Computed values

intermetallic SrAuAg2 (space group #160) by PET-OMat-S (machine-learned potential) -> elastic constant C44 15.10 GPa, Poisson's ratio (Hill average) 0.318, longitudinal speed of sound in a polycrystal 2.830 km/s, transverse speed of sound in a polycrystal 1.463 km/s, elastic Debye temperature 166.4 K
Ti4NbC4 (space group I4/m), N substituting for C, 1 in 16 by r²SCAN -> substitution energy -2.0 eV